Computed values

ordered Mg0.5Zn0.5Se (R3m) by r2SCAN+D3(BJ) → calculated largest energy gap near the Fermi level 2.301 eV, calculated ε(lowest unoccupied) − ε(highest occupied) 2.301 eV